{"formula": "amorphous InGaZnO₄ with a low mass density of 5.24 g cm⁻³", "case": "O atom (bonded to 1 In, 1 Ga and 2 Zn at 1.94 to 2.16 Å), defect-free, melt-quenched sample 1", "xc": "LAK on r2SCAN geometries", "remark": "such values missed their lab check; a learned potential made the glass; the sign means little, as η is near 1", "electric quadrupole coupling constant C_Q of the O-17 nucleus [MHz]": 2.61}
{"formula": "WOF₂* → WF₂* + O* on the Si-terminated tetragonal WSi₂(112) surface", "xc": "r2SCAN+rVV10//rev-vdW-DF2", "remark": "this method puts whole depositions too far uphill; the surface itself rearranges", "reaction energy relative to isolated adsorbed species, without coadsorbate interactions [eV]": -0.23}
{"formula": "(101) face of α-cristobalite (SiO₂) bearing 4.9 single silanol groups per square nanometer", "case": "MoCl5 adsorbed, surface cell area 1.63 nm²", "xc": "HSE06-D3(BJ)//r2SCAN+rVV10", "remark": "not checked against measurements; includes a surface proton's move", "molecular ΔE_ads (negative for binding) [eV]": -1.16}
{"formula": "Gd–Sc co-doped polar o-phase HfO₂ (Pca2_1) with Gd on 6.25% and Sc on 6.25% of cation sites, compensated by vacancies on 3.12% of O sites", "case": "σ = 0, Hf₂₈Gd₂Sc₂O₆₂ SQS (one configuration), monodomain, direction 1 = longest axis, direction 3 = +P defined from the fluorite structure", "xc": "hybrid DFT (HSE06)", "remark": "not checked against measurements", "C11 [GPa]": 351, "C22 [GPa]": 385, "C33 [GPa]": 394, "C23 [GPa]": 128, "C13 [GPa]": 108, "C12 [GPa]": 136}
{"formula": "Al-terminated Al₃Ta(110) surface with one Al atom at 4.0 Å depth replaced by Mo", "xc": "r2SCAN+rVV10 on rescaled rev-vdW-DF2 geometries", "remark": "the same calculation in rev-vdW-DF2 missed its lab check on pure metals", "substitutional formation energy E_form (Mo supplied by solid molybdenum, Al removed to solid aluminum) [eV]": 1.54}
{"formula": "Co(acac)2 adsorbed on Al/Co-terminated CoAl(110)", "case": "acac: acetylacetonate", "xc": "detailed balance with unit sticking on r2SCAN+rVV10//rev-vdW-DF2", "remark": "the same calculation in rev-vdW-DF2 missed its lab check on binding energies; may be bound too weakly, as this method favours another spin; the slab's lower magnetic state isn't used", "log₁₀ of the desorption rate coefficient in s⁻¹ at 200 °C": -8.3, "log₁₀ of the desorption rate coefficient in s⁻¹ at 300 °C": -3.0, "log₁₀ of the desorption rate coefficient in s⁻¹ at 400 °C": 0.7}
{"formula": "pseudomorphic Mo film on the bare TiN(100) surface", "xc": "r2SCAN+rVV10", "remark": "this method missed its lab check on wetting", "incremental formation energy per atom of layer 1 vs. unstrained bulk metal (negative values indicate wetting) [eV]": 1.73, "ΔE per atom for adding monolayer 2 from unstrained bulk metal [eV]": -0.22, "ΔE per atom for adding monolayer 3 from unstrained bulk metal [eV]": 0.30, "energy per unit area to cover the bare substrate with one monolayer taken from the bulk metal [J/m²]": 3.11, "Eb per atom at 1 ML vs. free atoms (positive = bound) [eV]": 4.25}
{"formula": "the reaction SiF4* → SiF3* + F* on Si-terminated tetragonal MoSi2(112)", "xc": "r2SCAN+rVV10//rev-vdW-DF2", "remark": "not checked against measurements", "reaction energy relative to isolated adsorbed species, without coadsorbate interactions [eV]": -1.02}
{"formula": "initially bare Ru(0001), after adsorbing 23.8 F per nm²", "case": "removal of one surface atom as RuF2(g), 0.76 nm² cell", "xc": "rev-vdW-DF2//r2SCAN+rVV10", "remark": "not checked against measurements; a rebuilt layer, which a real surface needn't reach; an upper bound", "removal energy at the easiest site found, with any ligands taken from the surface [eV]": 3.84}
{"formula": "monoclinic ordered Hf₀.₅Zr₀.₅O₂", "sg": "#7", "case": "Al_Zr, polar orthorhombic phase, Hf and Zr in alternate (001) planes, charge 0, spin 1/2, about C1 symmetry, nucleus: O with 1 Al at 1.99 Å, 1 Zr at 2.04 Å and 1 Hf at 2.15 Å, 2.45 Å from the atom with the most spin", "xc": "hybrid DFT (HSE06)", "remark": "a lower, rearranged state exists", "PAW-sphere p spin population of the atom [electrons]": 0.093}
{"formula": "the aqueous cleavage of the Si-Si bond of Si(OH)3-SiH2OH (a cluster model of silicon) by HF", "case": "3 further explicit waters, etchant at 1 mol/L, associative path", "xc": "PBE0-D3(BJ)/SMD//B3LYP-D4", "remark": "this method missed its lab check; the change with temperature is unreliable", "per-bond log10 TST rate (rate in s⁻¹) for 1 M etchant at T = 80 °C": -0.8}
{"formula": "single Cu adatom at a B-type step on Cu(111)", "xc": "transition-state theory on r2SCAN+rVV10", "remark": "this method missed its lab check on barriers", "periphery-diffusion hopping rate per path along the foot of the step at 25 °C [s⁻¹]": 3.2e+06, "periphery-diffusion hopping rate per path along the foot of the step at 100 °C [s⁻¹]": 4.8e+07, "periphery-diffusion hopping rate per path along the foot of the step at 250 °C [s⁻¹]": 1.1e+09, "periphery-diffusion hopping rate per path along the foot of the step at 400 °C [s⁻¹]": 5.9e+09}
{"formula": "SiCl3OC(CH3)(CHC(CH3)(O)) adsorbed on Ru/Si-terminated CsCl-type RuSi(110)", "xc": "r2SCAN+rVV10//rev-vdW-DF2", "remark": "the same calculation in rev-vdW-DF2 missed its lab check; a lower, chelated state may have been missed", "E_ads (negative if bound) [eV]": -1.23, "formation energy with respect to gaseous CH₄, H₂O, SiH₄, HCl and H₂ [eV]": 1.80}
{"formula": "isolated neutral Li–Cd atom pair", "case": "putative electronic ground state", "xc": "scalar-relativistic r2SCAN", "ε_HOMO(R = 0.1 Å) [eV]": -5.53, "ε_HOMO(R = 0.125 Å) [eV]": -5.48, "ε_HOMO(R = 0.15 Å) [eV]": -5.47, "ε_HOMO(R = 0.2 Å) [eV]": -5.41, "ε_HOMO(R = 0.25 Å) [eV]": -4.70, "ε_HOMO(R = 0.3 Å) [eV]": -4.38}
{"formula": "peroxide O-O bond arising from self-trapping of holes (net charge +2) in amorphous In-Ga-Zn-O with [In]:[Ga]:[Zn] = 1:4:1", "case": "on atoms within a few Å of an O site at the top of the valence band, originally bonded to Ga at 1.80 Å, In at 2.07 Å, Zn at 2.09 Å, Fermi level at the conduction band minimum, against the perfect film", "xc": "HISS", "remark": "a learned potential made the glass; not checked against measurements, and a related check on crystals missed; one site in one model; includes a lasting rearrangement of the glass", "energy of formation for charge state +2 [eV]": 4.89}
{"formula": "gas-phase reaction FeCpH(CO)2 → FeCpH(CO) + CO", "xc": "r2SCAN-D4//PBE0-D3(BJ)", "remark": "this method missed its lab check", "enthalpy of bond dissociation at 298 K [kJ/mol]": 223.9}
{"formula": "silyl-transfer reaction WCl₅ + SiH₂Cl₂ → W(SiHCl₂)Cl₄ + HCl in the gas phase", "xc": "transition-state theory with Eckart tunneling on r2SCAN-D4//ωB97X-D3(BJ)", "remark": "not checked against measurements; strong spin-orbit coupling is left out", "log10 rate constant (cm3 molecule-1 s-1, 100 °C, high-P limit)": -30.1, "log10 rate constant (cm3 molecule-1 s-1, 200 °C, high-P limit)": -26.8, "log10 rate constant (cm3 molecule-1 s-1, 300 °C, high-P limit)": -24.6, "log10 rate constant (cm3 molecule-1 s-1, 400 °C, high-P limit)": -23.1}
{"formula": "gas-phase electron-impact dissociative ionization e + WBr₂ → WBr⁺ + Br + 2e", "xc": "ωB97M-V//ωB97X-D3(BJ)", "remark": "not checked against measurements", "thermodynamic threshold energy at 0 K [eV]": 11.65}
{"formula": "*CH₃CH₂CH₂ → *CH₃CH₂CH + *H on RuAl(100) (Al-terminated)", "xc": "rev-vdW-DF2", "remark": "this method missed its lab check", "energy barrier for the surface reaction from the adsorbed initial state [eV]": 1.82}
{"formula": "homogeneous gas-phase protolytic reaction between GaF₃ and HCOOH producing Ga(HCOO)F₂ and HF", "xc": "ωB97X-D3(BJ)", "singlet TS entropy relative to isolated reactants (T = 298 K, p = 1 bar) [J/(mol K)]": -159.2, "change in zero-point energy on going from the free reactants to the singlet transition state [kJ/mol]": 1.0}
{"formula": "gas-phase reaction SiMe2(NMe2)2 + H2O → SiMe(NMe2)2(OH) + CH4", "xc": "PBE0-D3(BJ)", "molar enthalpy of reaction, Δ_rH_m, at 298 K [kJ/mol]": -107.9, "reaction entropy at a temperature of 298 K and a pressure of 1 bar [J/(mol K)]": -7}
{"formula": "amorphous oxide with a metal composition of In:Ga:Zn = 1:3:2", "case": "Zn atom (bonded to 4 O at 1.88 to 2.06 Å), defect-free, melt-quenched sample 2", "xc": "LAK on r2SCAN geometries", "remark": "such values missed their lab check; a learned potential made the glass", "electric quadrupole interaction constant C_Q(⁶⁷Zn) [MHz]": -28.0}
{"formula": "unsupported (011) nanosheet comprising 8 cationic layers of orthorhombic Pca21-ZrO₂", "case": "polar axis along c, 1 NH₃ adsorbed on each surface per 38 Å² cell", "xc": "r2SCAN+rVV10", "remark": "not checked against measurements; it may have no barrier to the lower form; only metastable", "mean metal–ligand bond distance ⟨d⟩ in metal layer 7 numbered from the positive polar face [Å]": 2.138, "mean metal–ligand bond distance ⟨d⟩ in metal layer 8 numbered from the positive polar face [Å]": 2.116}
{"formula": "Ru2Si", "sg": "Pnma", "case": "off-center O on Ru's site, the 4c Ru site whose nearest neighbor is Si at 2.45 Å", "xc": "RPBE", "remark": "not checked against measurements", "ΔEf relative to the most stable O site (Ru-rich limit set by E_f = 0 for a native defect) [eV]": 0.42, "ΔEf relative to the most stable O site (Si-rich limit set by E_f = 0 for a native defect) [eV]": 0.00, "ΔEf relative to the most stable O site (midpoint chemical potentials) [eV]": 0.09}
{"formula": "m-phase (P21/c) HfO₂ containing 6.25 at.% Y on a cation basis and compensating V_O on 1.56% of the O sites, with Y successively filling adjacent cation planes parallel to (001) of the polar phase", "case": "Hf₃₀Y₂O₆₃ cell at its equilibrium lattice parameters", "xc": "DFT (r2SCAN)", "remark": "not checked against measurements", "shortest pseudocubic lattice parameter [Å]": 5.142, "intermediate axis length of the pseudocubic unit cell [Å]": 5.192, "longest cell edge in the pseudocubic setting [Å]": 5.314}
{"formula": "gas-phase dissociative ionization e⁻ + Rh(acac)(C2H4) → Rh(acac)⁺ + C2H4 + 2 e⁻", "case": "acac: acetylacetonato", "xc": "r2SCAN-D4//ωB97X-D3(BJ)", "remark": "not checked against measurements", "thermodynamic threshold energy at 0 K [eV]": 8.85}
{"formula": "H-transfer step from adsorbed CHCHCHCHCH to the Ir(111) surface, CHCHCHCHCH* → CHCHCHCHC* + H*", "xc": "rev-vdW-DF2", "dTS(C-H), breaking bond [Å]": 1.44, "rigid-slab imaginary frequency at the first-order saddle point, given as a positive number [1/cm]": 742, "net charge on the adsorbate at the saddle point (Bader partitioning) [e]": -0.45, "ZPE correction to Ea,fwd [eV]": -0.12}
{"formula": "gas-phase electron-impact dissociative ionization e + PO₂Cl → PO₂⁺ + Cl + 2e", "xc": "r2SCAN-D4//ωB97X-D3(BJ)", "remark": "not checked against measurements", "thermodynamic threshold energy at 0 K [eV]": 14.31}
{"formula": "isolated neutral Cl–Rb atom pair", "case": "lowest-energy state found, classical scattering from the repulsive branch, as a function of c.m. collision energy", "xc": "scalar-relativistic r2SCAN", "remark": "not checked against measurements", "transport cross-section σtr at E = 100 eV [Å²]": 4.23, "transport cross-section σtr at E = 300 eV [Å²]": 2.45, "transport cross-section σtr at E = 1000 eV [Å²]": 1.16, "transport cross-section σtr at E = 3000 eV [Å²]": 0.553}
{"formula": "vacancy-compensated Mg-doped Pca2₁ Hf₀.₅Zr₀.₅O₂, Mg on 6.25% of cation sites and vacancies on 3.12% of O sites", "case": "(111) epitaxial film, +2% biaxial strain, alloy modeled by one Hf₁₅Zr₁₅Mg₂O₆₂ SQS", "xc": "DFT (r2SCAN)", "remark": "not checked against measurements", "lattice constant a [Å]": 5.286, "lattice parameter b [Å]": 5.101, "cell parameter c [Å]": 5.103}
{"formula": "clean Si(001)-2×1, strained by +3.0% in its plane", "case": "reaction Ge (adatom) + Si (top layer) → Ge (top layer) + Si (adatom) (an adatom's exchange into the top layer), 2.51 nm² cell", "xc": "rev-vdW-DF2//r2SCAN+rVV10", "remark": "not checked against measurements; a bare dimer is flat rather than buckled in some state; on this stretched face a flat dimer may be lower", "reaction energy, E(products) − E(reactants) [eV]": 0.96, "E_rxn to the product, at the best site located [eV]": 0.31}
{"formula": "perovskite-phase CaTiO₃ with Zr occupying 4 of the Ti sites in 8 formula units", "case": "single SQS, zero stress, space group P1, pseudocubic axes with a ≤ b ≤ c", "xc": "DFT (LDA)", "remark": "not checked against measurements", "a [Å]": 3.862, "b [Å]": 3.866, "unit-cell edge length c [Å]": 3.880, "V_cell/Z [Å^3]": 57.89, "mean bridging-anion bond angle between neighbouring octahedra [deg]": 147.7, "maximum absolute deviation of the lattice angles α, β, γ from 90° [deg]": 1.9}